DFT-r2SCAN run on Y2Ag3ZnAl4 (space group P-4m2, no. 115) finished: mean Bader basin volume V_Bader of Y = 17.1 Å³, mean Bader basin volume V_Bader of Ag = 29.7 Å³, mean Bader basin volume V_Bader of Zn = 21.0 Å³, mean Bader basin volume V_Bader of Al = 12.7 Å³
DFT-r2SCAN run on RhPtGe2 (space group Pmn21, no. 31) finished: mean Bader basin volume V_Bader of Rh = 16.5 Å³, mean Bader basin volume V_Bader of Pt = 19.1 Å³, mean Bader basin volume V_Bader of Ge = 13.6 Å³
DFT-r2SCAN run on Ba2MgZn (space group P4/mmm, no. 123) finished: mean Bader basin volume V_Bader of Ba = 34.4 Å³, mean Bader basin volume V_Bader of Mg = 40.9 Å³, mean Bader basin volume V_Bader of Zn = 41.9 Å³
r²SCAN+rVV10 run on Cs3Bi3SnS8 (space group R-3m, no. 166) finished: mean Bader basin volume V_Bader of Cs = 36.4 Å³, mean Bader basin volume V_Bader of Bi = 22.4 Å³, mean Bader basin volume V_Bader of Sn = 15.1 Å³, mean Bader basin volume V_Bader of S = 31.3 Å³
DFT-r2SCAN run on Hf4V3Mn5 (space group Amm2, no. 38) finished: mean Bader basin volume V_Bader of Hf = 15.7 Å³, mean Bader basin volume V_Bader of V = 14.3 Å³, mean Bader basin volume V_Bader of Mn = 16.6 Å³
DFT-r2SCAN run on La2Au4GeBi (space group P-3m1, no. 164) finished: mean Bader basin volume V_Bader of La = 21.6 Å³, mean Bader basin volume V_Bader of Au = 24.7 Å³, mean Bader basin volume V_Bader of Ge = 23.0 Å³, mean Bader basin volume V_Bader of Bi = 28.2 Å³
DFT-r2SCAN run on La12AlSi5 (space group Immm) finished: mean Bader basin volume V_Bader of La = 29.5 Å³, mean Bader basin volume V_Bader of Al = 43.1 Å³, mean Bader basin volume V_Bader of Si = 30.1 Å³
DFT-r2SCAN run on Hf6MoFe5 (space group Cmmm, no. 65) finished: mean Bader basin volume V_Bader of Hf = 14.2 Å³, mean Bader basin volume V_Bader of Mo = 20.5 Å³, mean Bader basin volume V_Bader of Fe = 17.3 Å³